InGaZnO$_{4}$ quenched into the amorphous state at 3 K ps⁻¹, Zn atom (bonded to 4 O; 3.85 Å from the defect) at interstitial H (charge +1; as a hydroxyl; nearest metals Zn at 2.4 Å, Zn at 2.5 Å, In at 2.7 Å, Ga at 2.7 Å and Zn at 2.8 Å)
functional: r²SCAN
remark: such values missed their lab check; a learned potential made the glass; includes a lasting rearrangement of the glass
zinc-67 quadrupolar coupling C_Q: 14.1 MHz
quadrupolar asymmetry: 0.56